Computed values

With PBEsol, we obtain for W substituting for Cr in CaLa2CrO6 in R-3 (1 in 4) a density of states within about 0.4 eV of the Fermi level of 0.269 states/eV per atom, a spin polarisation near the Fermi level of 99.94 %, a net spin moment of the cell of 8 μB and a largest spin moment on one atom of 2.181 μB.
With PBEsol+D3(BJ), we obtain for In6Ga12As3Bi2Sb13 in P31m (intermediate pair) (remark: doubtful: it includes the strain energy of another functional's geometry) an interaction energy of the pair (negative for attraction) of -0.044 eV.
Calculations on cadmium substituting for indium (Cd(In)) in UNi4In in F-43m (1 out of 4) with OFR2 yield a largest spin moment on one atom of 0.738 μB.
Calculations on a neutral silicon vacancy (V(Si)) in TaIrSi in Pnma (calculated in a cell of 24 atoms) with r2SCAN yield a mean outward shift of the defect site's first shell of neighbours of -0.119 Å and a largest shift of a host atom of 0.244 Å.